| formula | case | method | remark | Fermi-referenced W 4f7/2 XPS binding energy calibrated to a single measured peak [eV] | W 4f7/2 binding energy shift relative to the substrate peak [eV] |
|---|---|---|---|---|---|
| bare W(110) | surface W atom (bonded to 10 W, and to O of the adsorbate; 0.2 Å above the adsorbate-free surface's top heavy atom; one of 3 alike) beside intact adsorbed Hf(OMe)4, coverage 0.88 per nm² | RPBE ΔSCF on r²SCAN+rVV10 geometries | its lab check passed, but had no case like this | 31.52 | 0.12 |